When cleavage through a sheet of Sc on Co sites in the (0001) plane of Co [P63/mmc] (4.78 Sc per nm² or 1 per 4 primitive cells of the plane, neutral cell, cut between atomic planes 1.98 Å apart) is calculated with DFT (PBEsol) (remark: this method missed its lab check), the change in relaxed cleavage energy per scandium atom (energy of segregation from the crystal to the cleaved surface, negative means embrittlement) is -1.38 eV and the relative shift of the relaxed separation work from the pure-crystal value is -20.9 %.